Computed values

## Hf2S3Se (Cm), sheet, 1 layer
rVV10 results
ionization potential (IP): 6.15 eV